First-principles data

According to DFT-PBEsol, NbMoN2 (P-6m2, hexagonal) has an enthalpy of formation of -0.82 eV per atom.

According to DFT-PBE, Sc2In2YAlN6 (Cm, monoclinic) has an enthalpy of formation of -0.96 eV per atom.

According to SevenNet-0 (machine-learned potential), Ru7Ag3 (P-6m2, hexagonal) has an enthalpy of formation of 0.16 eV per atom.

At the DFT-r2SCAN level, In5GaAl2N6Sb2 (Pm, monoclinic) shows an enthalpy of formation of -0.39 eV per atom.